r2SCAN ΔSCF on r2SCAN+rVV10 geometries gives a surface Si atom (bonded to 3 Si, and to Cl of the adsorbate; 0.2 Å above the adsorbate-free surface's top heavy atom) beside reacted SiMe3Cl (split into C3H9Si (on Si) and Cl (on Si)) on clean Si(111)-(2×2) adatom–rest-atom surface (coverage = 0.65/nm2) (remark: its lab check passed, but had no case like this; the real surface's full reconstruction is left out; other products may be lower) a core-level Si 2p3/2 binding energy (from the vacuum level of the adsorbate-free surface, calibrated to one measured line) of 105.10 eV, a core-level Si 2p3/2 binding-energy shift (relative to the substrate's own line) of 1.03 eV, an initial-state part of the Si 2p3/2 shift (relative to the substrate's own line) of 1.04 eV and a final-state (screening) part of the Si 2p3/2 shift (relative to the substrate's own line) of -0.01 eV.
PBEsol ΔSCF on r2SCAN+rVV10 geometries predicts that a surface Si atom (bonded to 4 Ni, and to Cl and Nb of the adsorbate; 0.2 Å above the adsorbate-free surface's top heavy atom) beside reacted NbCl5 (split into Cl3Nb (on Ni and Si), Cl (on Si) and Cl (on Ni and Si)) on clean NiSi(010) surface (indexed in Pnma with b as the shortest axis) (coverage = 0.89/nm2) (remark: its lab check passed, but had no case like this; the thin slab distorts; the surface is metastable, as it has a lower form; other products may be lower) has a core-level Si 2p3/2 binding energy (from the Fermi level, calibrated to one measured line) of 99.70 eV and a core-level Si 2p3/2 binding-energy shift (relative to the substrate's own line) of -0.06 eV.
PBEsol ΔSCF on r2SCAN+rVV10 geometries predicts that a surface Si atom (bonded to 3 N, and to Co of the adsorbate; 0.2 Å below the adsorbate-free surface's top heavy atom) beside intact adsorbed CoCp(CO)2 on bare (0001) face of beta-Si3N4 (coverage = 0.67/nm2) (remark: its lab check passed, but had no case like this; the surface is metastable, as it has a lower form) has a core-level Si 2p3/2 binding energy (from the vacuum level of the adsorbate-free surface, calibrated to one measured line) of 106.69 eV and a core-level Si 2p3/2 binding-energy shift (relative to the substrate's own line) of -0.03 eV.
PBEsol ΔSCF on r2SCAN+rVV10 geometries predicts that a Si atom (bonded to 4 F, and to O of the surface) of intact adsorbed SiF4 on amino-functionalized (001) facet of monoclinic-phase HfO2, carrying 3.8 NH2 bridges and 3.8 OH bridges per nm² (coverage = 0.95/nm2) (remark: its lab check passed, but had no case like this; the surface is metastable, as it has a lower form) has a core-level Si 2p3/2 binding energy (from the vacuum level of the adsorbate-free surface, calibrated to one measured line) of 107.77 eV.
HSE06 ΔSCF on r2SCAN+rVV10 geometries gives a surface Si atom (bonded to F and 3 O, and to N of the adsorbate; 1.2 Å below the adsorbate-free surface's top heavy atom) beside reacted Zr(NMe2)4 (split into C6H18FN3Zr (with F from the slab, on O and Si) and C2H6N (on Si)) on (101) face of alpha-cristobalite (SiO2) bearing 4.9 fluorine atoms per square nanometer (coverage = 0.61/nm2) (remark: its lab check passed, but had no case like this; other products may be lower) a core-level Si 2p3/2 binding energy (from the vacuum level of the adsorbate-free surface, calibrated to one measured line) of 109.56 eV and a core-level Si 2p3/2 binding-energy shift (relative to the substrate's own line) of -0.28 eV.
r2SCAN ΔSCF on r2SCAN+rVV10 geometries gives a surface Si atom (bonded to 2 Si and Ge, and to O of the adsorbate; 2.8 Å below the adsorbate-free surface's top heavy atom) beside adsorbed atomic O on Si0.5Ge0.5(100) with every Si–Ge dimer saturated by OH (on Si) and H (on Ge), adjacent dimers in a row oppositely oriented (coverage = 0.82/nm2) (remark: one random arrangement of the alloy; a bond of the surface opens) a core-level Si 2p3/2 binding energy (from the vacuum level of the adsorbate-free surface, calibrated to one measured line) of 104.49 eV, a core-level Si 2p3/2 binding-energy shift (relative to the substrate's own line) of 0.85 eV, an initial-state part of the Si 2p3/2 shift (relative to the substrate's own line) of 0.48 eV and a final-state (screening) part of the Si 2p3/2 shift (relative to the substrate's own line) of 0.37 eV.